rev-vdW-DF2 gives SiH3Cl adsorbed on Mo(110) (remark: some starts fell apart, so it may be short-lived) a minimum adsorbate–surface Si–Mo distance of 2.50 Å, a minimum adsorbate–surface H–Mo distance of 1.82 Å, a d_max(Si-H) within the adsorbate of 1.76 Å and an adsorbate Si–Cl bond length of 2.07 Å.

rev-vdW-DF2 gives cyclo-[CH(SiH₂)CHCHCHCH] on Si-terminated Mo₃Si(110) a minimum adsorbate–surface Si–Mo distance of 2.54 Å, a shortest silicon-silicon bond from adsorbate to surface of 2.69 Å, a minimum adsorbate–surface H–Mo distance of 1.86 Å, a minimum adsorbate–surface C–Mo distance of 2.26 Å, a minimum adsorbate–surface C–Si distance of 2.06 Å and a d_max(Si-H) within the adsorbate of 1.69 Å.

rev-vdW-DF2 gives surface-bound SiF on silicon-terminated Mo₅Si₃(110) a minimum adsorbate–surface Si–Mo distance of 2.40 Å, a shortest silicon-silicon bond from adsorbate to surface of 2.71 Å and an adsorbate F–Si bond length of 1.61 Å.